Crystal, Space group, System, Theory, Remark, Result
Pt2Ga3, P-3m1, r2SCAN structure, r²SCAN+SOC + Boltzmann transport with a constant relaxation time, the same calculation in r2SCAN missed its lab check on Hall coefficients for a constant mean free path, ordinary weak-field Hall coefficient at 295 K (negative if electron-like) (field along a) 4.68 ×10⁻¹⁰ m³/C; ordinary weak-field Hall coefficient at 295 K (negative if electron-like) (field along c) 4.34 ×10⁻¹⁰ m³/C; ordinary weak-field Hall coefficient at 295 K (negative if electron-like) (averaged over directions) 4.57 ×10⁻¹⁰ m³/C
A15 Zr3Au, -, structure optimized with r2SCAN, LAK + Boltzmann transport with a constant relaxation time, the same calculation in r2SCAN missed its lab check on Hall coefficients for a constant mean free path; the mean Hall coefficient's sign depends on the scattering that is assumed, ordinary weak-field Hall coefficient at 295 K (negative if electron-like) -1.69 ×10⁻¹⁰ m³/C
B2 PdIn, -, -, RPBE + Boltzmann transport with electron-phonon scattering, the same calculation in r2SCAN missed its lab check on Hall coefficients for a constant mean free path, ordinary weak-field Hall coefficient at 295 K (negative if electron-like) 0.498 ×10⁻¹⁰ m³/C; phonon-limited Hall mobility at 295 K 2.6 cm²/(V s)
ZrNi4P2, P42/mnm, structure optimized with r2SCAN, r²SCAN+SOC + Boltzmann transport with a constant mean free path, the same calculation in r2SCAN missed its lab check, ordinary weak-field Hall coefficient at 295 K (negative if electron-like) (field along a) 0.776 ×10⁻¹⁰ m³/C; ordinary weak-field Hall coefficient at 295 K (negative if electron-like) (field along c) -0.097 ×10⁻¹⁰ m³/C; ordinary weak-field Hall coefficient at 295 K (negative if electron-like) (averaged over directions) 0.485 ×10⁻¹⁰ m³/C
D022 TaGa3, -, structure optimized with r2SCAN, r²SCAN+SOC + Boltzmann transport with a constant mean free path, the same calculation in r2SCAN missed its lab check; the mean Hall coefficient's sign depends on the scattering that is assumed, ordinary weak-field Hall coefficient at 295 K (negative if electron-like) (field along a) -34.6 ×10⁻¹⁰ m³/C; ordinary weak-field Hall coefficient at 295 K (negative if electron-like) (field along c) 14.3 ×10⁻¹⁰ m³/C; ordinary weak-field Hall coefficient at 295 K (negative if electron-like) (averaged over directions) -18.3 ×10⁻¹⁰ m³/C
SrPtGe3, I4mm, structure optimized with r2SCAN, r²SCAN + Boltzmann transport with a constant mean free path, "this method missed its lab check; the bands' parts of the mean Hall coefficient nearly cancel, so unequal scattering could change even its sign", ordinary weak-field Hall coefficient at 295 K (negative if electron-like) (field along a) 0.422 ×10⁻¹⁰ m³/C; ordinary weak-field Hall coefficient at 295 K (negative if electron-like) (field along c) 4.37 ×10⁻¹⁰ m³/C; ordinary weak-field Hall coefficient at 295 K (negative if electron-like) (averaged over directions) 1.74 ×10⁻¹⁰ m³/C
Heusler Pd2HfAl, Fm-3m, structure optimized with r2SCAN, PBEsol + Boltzmann transport with a constant relaxation time, the same calculation in r2SCAN missed its lab check on Hall coefficients for a constant mean free path; the lattice has imaginary phonons at 295 K in one or more functionals, ordinary weak-field Hall coefficient at 295 K (negative if electron-like) 0.320 ×10⁻¹⁰ m³/C
Li2RhAl, F-43m, structure optimized with r2SCAN, LAK + Boltzmann transport with a constant relaxation time, the same calculation in r2SCAN missed its lab check on Hall coefficients for a constant mean free path; the mean Hall coefficient's sign depends on the scattering that is assumed, ordinary weak-field Hall coefficient at 295 K (negative if electron-like) 0.028 ×10⁻¹⁰ m³/C
ScRuP, P-62m, r2SCAN structure, HSE06 + Boltzmann transport with a constant relaxation time, the same calculation in r2SCAN missed its lab check on Hall coefficients for a constant mean free path; so anisotropic that a polycrystal's value can lie far from the mean, ordinary weak-field Hall coefficient at 295 K (negative if electron-like) (field along a) -0.678 ×10⁻¹⁰ m³/C; ordinary weak-field Hall coefficient at 295 K (negative if electron-like) (field along c) 38.8 ×10⁻¹⁰ m³/C; ordinary weak-field Hall coefficient at 295 K (negative if electron-like) (averaged over directions) 12.5 ×10⁻¹⁰ m³/C
InNbS2, P-6m2, r2SCAN structure, PBEsol + Boltzmann transport with a constant mean free path, the same calculation in r2SCAN missed its lab check, ordinary weak-field Hall coefficient at 295 K (negative if electron-like) (field along a) 1.82 ×10⁻¹⁰ m³/C; ordinary weak-field Hall coefficient at 295 K (negative if electron-like) (field along c) 2.16 ×10⁻¹⁰ m³/C; ordinary weak-field Hall coefficient at 295 K (negative if electron-like) (averaged over directions) 1.94 ×10⁻¹⁰ m³/C
ε-ZrH2, I4/mmm, r2SCAN structure, LAK + Boltzmann transport with a constant mean free path, the same calculation in r2SCAN missed its lab check, ordinary weak-field Hall coefficient at 295 K (negative if electron-like) (field along a) -1.44 ×10⁻¹⁰ m³/C; ordinary weak-field Hall coefficient at 295 K (negative if electron-like) (field along c) -8.92 ×10⁻¹⁰ m³/C; ordinary weak-field Hall coefficient at 295 K (negative if electron-like) (averaged over directions) -3.93 ×10⁻¹⁰ m³/C
HfSb, Cmcm, r2SCAN-optimized geometry with lattice parameters a < b < c, LAK + Boltzmann transport with a constant relaxation time, the same calculation in r2SCAN missed its lab check on Hall coefficients for a constant mean free path; the mean Hall coefficient's sign depends on the scattering that is assumed, ordinary weak-field Hall coefficient at 295 K (negative if electron-like) (field along a) -4.42 ×10⁻¹⁰ m³/C; ordinary weak-field Hall coefficient at 295 K (negative if electron-like) (field along b) 5.64 ×10⁻¹⁰ m³/C; ordinary weak-field Hall coefficient at 295 K (negative if electron-like) (field along c) -3.48 ×10⁻¹⁰ m³/C; ordinary weak-field Hall coefficient at 295 K (negative if electron-like) (averaged over directions) -0.752 ×10⁻¹⁰ m³/C
Heusler Cu2TiIn, -, -, PBEsol + Boltzmann transport with electron-phonon scattering, the same calculation in r2SCAN missed its lab check on Hall coefficients for a constant mean free path, ordinary weak-field Hall coefficient at 295 K (negative if electron-like) -2.31 ×10⁻¹⁰ m³/C; phonon-limited Hall mobility at 295 K 12 cm²/(V s)
Sc3NiC4, Immm, r2SCAN-optimized geometry with lattice parameters a < b < c, PBEsol + Boltzmann transport with a constant mean free path, the same calculation in r2SCAN missed its lab check; the mean Hall coefficient's sign depends on the scattering that is assumed; so anisotropic that a polycrystal's value can lie far from the mean, ordinary weak-field Hall coefficient at 295 K (negative if electron-like) (field along a) -6.46 ×10⁻¹⁰ m³/C; ordinary weak-field Hall coefficient at 295 K (negative if electron-like) (field along b) 1.18 ×10⁻¹⁰ m³/C; ordinary weak-field Hall coefficient at 295 K (negative if electron-like) (field along c) 3.44 ×10⁻¹⁰ m³/C; ordinary weak-field Hall coefficient at 295 K (negative if electron-like) (averaged over directions) -0.613 ×10⁻¹⁰ m³/C
Re3As7, Im-3m, structure optimized with r2SCAN, PBEsol + Boltzmann transport with a constant relaxation time, the same calculation in r2SCAN missed its lab check on Hall coefficients for a constant mean free path; the mean Hall coefficient's sign depends on the scattering that is assumed, ordinary weak-field Hall coefficient at 295 K (negative if electron-like) -10.0 ×10⁻¹⁰ m³/C
Ca3Pd, Pnma, "relaxed using the r2SCAN functional, c the shortest axis and b the longest", LAK + Boltzmann transport with a constant relaxation time, the same calculation in r2SCAN missed its lab check on Hall coefficients for a constant mean free path; the mean Hall coefficient's sign depends on the scattering that is assumed, ordinary weak-field Hall coefficient at 295 K (negative if electron-like) (field along a) -5.05 ×10⁻¹⁰ m³/C; ordinary weak-field Hall coefficient at 295 K (negative if electron-like) (field along b) -2.76 ×10⁻¹⁰ m³/C; ordinary weak-field Hall coefficient at 295 K (negative if electron-like) (field along c) -0.192 ×10⁻¹⁰ m³/C; ordinary weak-field Hall coefficient at 295 K (negative if electron-like) (averaged over directions) -2.67 ×10⁻¹⁰ m³/C
LuPd2Ge, Pnma, "r2SCAN-relaxed structure, c < b < a", r²SCAN+SOC + Boltzmann transport with a constant mean free path, the same calculation in r2SCAN missed its lab check, ordinary weak-field Hall coefficient at 295 K (negative if electron-like) (field along a) -1.66 ×10⁻¹⁰ m³/C; ordinary weak-field Hall coefficient at 295 K (negative if electron-like) (field along b) -3.05 ×10⁻¹⁰ m³/C; ordinary weak-field Hall coefficient at 295 K (negative if electron-like) (field along c) -11.2 ×10⁻¹⁰ m³/C; ordinary weak-field Hall coefficient at 295 K (negative if electron-like) (averaged over directions) -5.30 ×10⁻¹⁰ m³/C
Au2InGa2, P63/mmc, structure optimized with r2SCAN, PBEsol + Boltzmann transport with a constant mean free path, the same calculation in r2SCAN missed its lab check, ordinary weak-field Hall coefficient at 295 K (negative if electron-like) (field along a) 0.295 ×10⁻¹⁰ m³/C; ordinary weak-field Hall coefficient at 295 K (negative if electron-like) (field along c) 0.508 ×10⁻¹⁰ m³/C; ordinary weak-field Hall coefficient at 295 K (negative if electron-like) (averaged over directions) 0.366 ×10⁻¹⁰ m³/C
Hf4CuP, P4/mcc, structure optimized with r2SCAN, r²SCAN+SOC + Boltzmann transport with a constant relaxation time, the same calculation in r2SCAN missed its lab check on Hall coefficients for a constant mean free path, ordinary weak-field Hall coefficient at 295 K (negative if electron-like) (field along a) 1.65 ×10⁻¹⁰ m³/C; ordinary weak-field Hall coefficient at 295 K (negative if electron-like) (field along c) 2.58 ×10⁻¹⁰ m³/C; ordinary weak-field Hall coefficient at 295 K (negative if electron-like) (averaged over directions) 1.96 ×10⁻¹⁰ m³/C
LaRu2Al2B, P4/mmm, structure optimized with r2SCAN, r²SCAN + Boltzmann transport with a constant mean free path, this method missed its lab check, ordinary weak-field Hall coefficient at 295 K (negative if electron-like) (field along a) 8.68 ×10⁻¹⁰ m³/C; ordinary weak-field Hall coefficient at 295 K (negative if electron-like) (field along c) 1.61 ×10⁻¹⁰ m³/C; ordinary weak-field Hall coefficient at 295 K (negative if electron-like) (averaged over directions) 6.32 ×10⁻¹⁰ m³/C
Ta2CrB2, P4/mbm, structure optimized with r2SCAN, r²SCAN + Boltzmann transport with a constant relaxation time, this method missed its lab check on Hall coefficients for a constant mean free path; a component's sign depends on the scattering that is assumed, ordinary weak-field Hall coefficient at 295 K (negative if electron-like) (field along a) -12.5 ×10⁻¹⁰ m³/C; ordinary weak-field Hall coefficient at 295 K (negative if electron-like) (field along c) -25.8 ×10⁻¹⁰ m³/C; ordinary weak-field Hall coefficient at 295 K (negative if electron-like) (averaged over directions) -16.9 ×10⁻¹⁰ m³/C
HfRh, Pm-3m, r2SCAN structure, LAK + Boltzmann transport with a constant mean free path, the same calculation in r2SCAN missed its lab check; the lattice has imaginary phonons at 295 K in one or more functionals, ordinary weak-field Hall coefficient at 295 K (negative if electron-like) -0.725 ×10⁻¹⁰ m³/C
Cs5Cd2Tl11, Amm2, "structure optimized with r2SCAN, axes chosen so that b > c > a", r²SCAN + Boltzmann transport with a constant mean free path, this method missed its lab check; so anisotropic that a polycrystal's value can lie far from the mean, ordinary weak-field Hall coefficient at 295 K (negative if electron-like) (field along a) 147 ×10⁻¹⁰ m³/C; ordinary weak-field Hall coefficient at 295 K (negative if electron-like) (field along b) 69.1 ×10⁻¹⁰ m³/C; ordinary weak-field Hall coefficient at 295 K (negative if electron-like) (field along c) 55.1 ×10⁻¹⁰ m³/C; ordinary weak-field Hall coefficient at 295 K (negative if electron-like) (averaged over directions) 90.4 ×10⁻¹⁰ m³/C
Ni13In9, C2/m, "r2SCAN structure, axes b < c < a", LAK + Boltzmann transport with a constant relaxation time, the same calculation in r2SCAN missed its lab check on Hall coefficients for a constant mean free path, ordinary weak-field Hall coefficient at 295 K (negative if electron-like) (averaged over directions) -0.393 ×10⁻¹⁰ m³/C